First-principles data

Within scalar-relativistic LDA, a pair of neutral Na atoms in vacuum (lowest electronic state found, classical scattering by the repulsive part of the potential, by centre-of-mass energy) (remark: not checked against measurements) is found to have a momentum-transfer cross section (at 100 eV) of 2.27 Å², a momentum-transfer cross section (at 300 eV) of 1.15 Å², a momentum-transfer cross section (at 1000 eV) of 0.465 Å² and a momentum-transfer cross section (at 3000 eV) of 0.185 Å². Within scalar-relativistic CCSD(T), an isolated pair of neutral Be atoms (lowest electronic state found, classical scattering by the repulsive part of the potential, by centre-of-mass energy) (remark: not checked against measurements) is found to have a momentum-transfer cross section (at 100 eV) of 0.822 Å², a momentum-transfer cross section (at 300 eV) of 0.328 Å², a momentum-transfer cross section (at 1000 eV) of 0.0942 Å² and a momentum-transfer cross section (at 3000 eV) of 0.0229 Å².